{"formula": "tetragonal Li₃Al₃Sb₂Te₂Br₂", "sg": "P4̄m2, tetragonal", "xc": "r²SCAN+rVV10", "mean atomic volume [Å^3/atom]": 28}
{"formula": "monoclinic Al₁₄P₈Te₉", "sg": "P2₁, monoclinic", "xc": "r2SCAN", "net magnetic moment μ [μ_B/atom]": 0.0}
{"formula": "trigonal Mg₉W₁₂(OH)₂S₂₄Br₁₆", "sg": "P3, trigonal", "xc": "HSE06", "calculated energy band gap [eV]": 1.4}
{"formula": "monoclinic TlCu₁₂In₆Al₅S₂₄", "sg": "C2, monoclinic", "xc": "r²SCANh", "mean atomic volume [Å^3/atom]": 20}
{"formula": "tetragonal Mg₂RhCuSb₂(112)", "sg": "P4̄m2, tetragonal", "xc": "r2SCAN", "surface energy γ [J/m^2]": 1.0}
{"formula": "tetragonal MgSnP₂", "sg": "P4̄m2, tetragonal", "xc": "r²SCAN+rVV10", "ΔE_f [eV atom⁻¹]": -0.4}
{"formula": "rhombohedral Ag₂₄GaSi₇O₃₂", "sg": "R3, rhombohedral", "xc": "r2SCAN", "calculated energy band gap [eV]": 0.0}
{"formula": "rhombohedral Ni₃Mn₃(AsO₄)₄(011̄2)", "sg": "R32, rhombohedral", "xc": "r²SCAN+U", "surface energy γ [J/m^2]": 0.9}
{"formula": "PbCd15Ga16O16N16", "sg": "P1", "xc": "HSE06", "ΔE_f [eV atom⁻¹]": -0.8}
{"formula": "NiIrSn", "sg": "P63/mmc", "xc": "r2SCAN", "mean atomic volume [Å^3/atom]": 15}
{"formula": "monoclinic Rb₄Sr₂ZrNbO₇N", "sg": "Pc, monoclinic", "xc": "r²SCAN+rVV10", "density ρ [g/cm³]": 5.08, "energy relative to competing phases [meV per atom]": 39, "cohesion energy [eV atom⁻¹]": 5.26}
{"formula": "tetragonal ordered Sr₂.₅Ca₀.₅SiO₅(102)", "sg": "P4cc, tetragonal", "xc": "r2SCAN", "r2SCAN molecular adsorption energy of H₂ [eV]": -0.19}